Computed values

| Compound | System | Theory | Remark | μ_Nb in the PAW sphere at defect charge state q = -1 [μ_B] |
|---|---|---|---|---|
| α-AlF3 | niobium incorporated on the aluminum sublattice (NbAl) | r²SCAN | the spin is unsure | 2.34 |